Compound  Symmetry  Case  Functional  Result
ZnTl2Se4  P-42m  -  TASK  electron effective mass 0.12 m_e
cubic Cr1 V1  Pm-3m  at the lattice parameters of VMo  WC  magnetization M 0.05 μB per atom